{"formula": "one HF molecule on free-standing monolayer h-BN with a triangular nine-atom hole (six B and three N) whose 9 rim atoms each carry one H", "xc": "RPBE-D3(0) on r2SCAN+rVV10 geometries", "remark": "r2SCAN+rVV10 missed its lab check on the few such cases measured", "adsorption energy (in its physisorption well on the way in, negative if bound) [eV]": -0.510, "energy relative to the free gas (in its well within the opening) [eV]": -0.52, "adsorption energy (in its physisorption well on the way out, negative if bound) [eV]": -0.400}
{"formula": "AlCl3 adsorbed on GaN(10-10), with one NH2 on each top Ga and one H on each top N", "case": "coverage 1.01 per nm², intact", "xc": "ωB97M-V//r2SCAN+rVV10", "remark": "not checked against measurements", "adsorption energy (against half a free Al2Cl6 molecule) [eV]": -2.15}
{"formula": "AlMe2Cl adsorbed on bare α-Al2O3(0001)", "case": "undissociated, 0.73 molecules/nm²", "xc": "rev-vdW-DF2//r2SCAN+rVV10", "remark": "not checked against measurements", "adsorption energy (against half a free [AlMe2Cl]2 molecule) [eV]": -3.38}
{"formula": "oxygen atom adsorbed on the Al termination of Al3Ti(110)", "case": "most favorable site, 1.4 O atoms nm⁻²", "xc": "r2SCAN+rVV10 on rescaled rev-vdW-DF2 geometries", "remark": "the same calculation in rev-vdW-DF2 missed its lab check on pure metals", "adsorption energy (O taken from gaseous H2O minus H2, negative if exothermic) [eV]": -2.04}
{"formula": "CO/graphene (one molecule, free-standing sheet, one C6 ring missing, 6 rim C replaced by O)", "xc": "RPBE-D3(0) on r2SCAN+rVV10 geometries", "remark": "r2SCAN+rVV10 missed its lab check on the few such cases measured", "adsorption energy (in its physisorption well, negative if bound) [eV]": -0.141}
{"formula": "AlCl3 adsorbed on hydroxylated MgO(111), with 13.1 bridging OH per nm²", "case": "coverage 1.09 per nm², intact", "xc": "HSE06-D3//r2SCAN+rVV10", "remark": "not checked against measurements", "adsorption energy (against half a free Al2Cl6 molecule) [eV]": -2.56}
{"formula": "one HF molecule on free-standing monolayer 1H-WS2 with two S vacancies, one in each face and as close as they can be", "xc": "r2SCAN+rVV10", "remark": "r2SCAN+rVV10 missed its lab check on the few such cases measured; the molecule can also react with the sheet", "adsorption energy (in its physisorption well, negative if bound) [eV]": -0.262}
{"formula": "AlMe3 adsorbed on hydroxylated monoclinic HfO2(001), with 7.6 bridging OH per nm²", "case": "undissociated, 0.95 molecules/nm²", "xc": "HSE06-D3//r2SCAN+rVV10", "remark": "not checked against measurements", "adsorption energy (against half a free Al2Me6 molecule) [eV]": -1.38}
{"formula": "one Ne atom on free-standing graphene with a 21.8° tilt boundary of pentagons and heptagons", "xc": "HSE06-D3(BJ) on r2SCAN+rVV10 geometries", "remark": "r2SCAN+rVV10 missed its lab check on the few such cases measured", "adsorption energy (in its physisorption well, negative if bound) [eV]": -0.032}
{"formula": "AlMe2Cl adsorbed on fluorinated rutile GeO2(110), with 5.6 terminal F and 5.6 bridging F per nm²", "case": "coverage 0.93 per nm², intact", "xc": "rev-vdW-DF2//r2SCAN+rVV10", "remark": "not checked against measurements; the gap nearly closes, so it's sensitive to the cell and method; depends on the slab's thickness; at best metastable, as a reacted form is lower in r2SCAN+rVV10", "adsorption energy (against half a free [AlMe2Cl]2 molecule) [eV]": -0.25}
{"formula": "AlMe2Cl adsorbed on α-cristobalite SiO2(101) with 4.9 single silanols per nm²", "case": "undissociated, 0.61 molecules/nm²", "xc": "RPBE-D3//r2SCAN+rVV10", "remark": "the same calculation in r2SCAN+rVV10 missed its lab check", "adsorption energy (against half a free [AlMe2Cl]2 molecule) [eV]": -0.55}
{"formula": "GaAs (001) (clean, c(4x4) alpha phase)", "case": "reaction As2(g) → As2* (adsorption of a growth species), A = 1.28 nm² per surface cell", "xc": "r2SCAN+rVV10", "remark": "not checked against measurements", "adsorption energy (negative if bound) [eV]": -1.26}
{"formula": "AlMe3 adsorbed on fluorinated bixbyite In2O3(111), with 3.4 bridging F per nm²", "case": "undissociated, 0.56 molecules/nm²", "xc": "HSE06-D3//r2SCAN+rVV10", "remark": "not checked against measurements; at best metastable, as a reacted form is lower in r2SCAN+rVV10", "adsorption energy (against half a free Al2Me6 molecule) [eV]": -1.57}
{"formula": "phosphorus atom adsorbed on the Al termination of Al3Ta(110)", "case": "most favorable site, 1.4 P atoms nm⁻²", "xc": "rev-vdW-DF2", "remark": "this method missed its lab check on pure metals", "adsorption energy (P taken from gaseous PH3 minus 3/2 H2, negative if exothermic) [eV]": -0.90}
{"formula": "carbon atom adsorbed on the (111) surface of palladium", "case": "most favorable site, 1.7 C atoms nm⁻²", "xc": "rev-vdW-DF2", "remark": "this method missed its lab check on pure metals", "adsorption energy (C taken from gaseous CH4 minus 2 H2, negative if exothermic) [eV]": 1.85}
{"formula": "AlCl3 on pristine β-Mo2N-type tetragonal W2N(001)", "case": "undissociated, 0.68 molecules/nm²", "xc": "rev-vdW-DF2", "remark": "the same calculation in r2SCAN+rVV10 missed its lab check; the surface is metastable, as it has a lower form; at best metastable, as a reacted form is lower in r2SCAN+rVV10", "adsorption energy (against half a free Al2Cl6 molecule) [eV]": -2.76}
{"formula": "adsorbed AlCl3 on a fluorinated wz-ZnO (10-10) surface carrying 11.9 F atoms per nm²", "case": "undissociated, 0.75 molecules/nm²", "xc": "rev-vdW-DF2//r2SCAN+rVV10", "remark": "not checked against measurements; the surface is metastable, as it has a lower form; at best metastable, as a reacted form is lower in r2SCAN+rVV10; a bond of the surface opens", "adsorption energy (against half a free Al2Cl6 molecule) [eV]": -0.99}
{"formula": "AlMe3 adsorbed on a free monolayer of WSe2", "case": "coverage 0.66 per nm², intact", "xc": "HSE06-D3//r2SCAN+rVV10", "remark": "not checked against measurements", "adsorption energy (against half a free Al2Me6 molecule) [eV]": -0.30}
{"formula": "AlCl3 adsorbed on a bare In0.5Ga0.5As(110) slab", "case": "undissociated, 0.69 molecules/nm²", "xc": "rev-vdW-DF2//r2SCAN+rVV10", "remark": "the same calculation in r2SCAN+rVV10 missed its lab check; the alloy is an ordered stand-in", "adsorption energy (against half a free Al2Cl6 molecule) [eV]": -1.28}
{"formula": "carbon atom adsorbed on the (110) surface of niobium", "case": "most favorable site, 1.6 C atoms nm⁻²", "xc": "rev-vdW-DF2", "remark": "this method missed its lab check on pure metals", "adsorption energy (C taken from gaseous CH4 minus 2 H2, negative if exothermic) [eV]": 0.32}
{"formula": "C* on Al/Ni-terminated NiAl(110)", "case": "most favorable site, 1.4 C atoms nm⁻²", "xc": "RPBE on rescaled rev-vdW-DF2 geometries", "remark": "the same calculation in rev-vdW-DF2 missed its lab check on pure metals", "adsorption energy (C taken from gaseous CH4 minus 2 H2, negative if exothermic) [eV]": 2.40}
{"formula": "one He atom on free-standing monolayer h-BN with a four-atom hole (one N and its three neighbours) whose 6 rim atoms each carry one H", "xc": "HSE06-D3(BJ) on r2SCAN+rVV10 geometries", "remark": "r2SCAN+rVV10 missed its lab check on the few such cases measured", "adsorption energy (in its physisorption well, negative if bound) [eV]": -0.028}
{"formula": "atomic O on the Cu(111) surface", "case": "2.0 O atoms/nm², most stable site", "xc": "rev-vdW-DF2", "remark": "this method missed its lab check on pure metals", "adsorption energy (O taken from gaseous H2O minus H2, negative if exothermic) [eV]": 0.67}
{"formula": "AlMe3 adsorbed on Pt(111), with a quarter layer of O in fcc hollows (2×2)", "case": "undissociated, 0.94 molecules/nm²", "xc": "vdW-DF2", "remark": "not checked against measurements; at best metastable, as a reacted form is lower in r2SCAN+rVV10", "adsorption energy (against half a free Al2Me6 molecule) [eV]": -0.36}